Calculated properties

With DFT-r2SCAN, we obtain for an O atom (bonded to 2 In and 1 Ga; 3.06 Å from the defect) at an O vacancy holding one H (charge -1; as H on metal; the missing O was bonded to 1 In, 2 Ga and 1 Zn; nearest metals Ga at 1.9 Å, Ga at 2.2 Å, In at 2.3 Å, Ga at 2.9 Å and Zn at 3.0 Å) in low-density a-InGaZnO4 (ρ = 4.75 g/cm³) (remark: not checked against measurements; a learned potential made the glass; metals trap two of the electrons, and in HSE06 such forms are almost never as stable as charge +1; without the cell's charged background, about 0.2 eV higher per unit of positive charge; with the core hole its sign may differ) an initial-state oxygen 1s core-electron binding energy minus its mean value in the film without defects of 0.17 eV and an initial-state ΔBE(O 1s) vs. the same atom without the defect of 0.01 eV.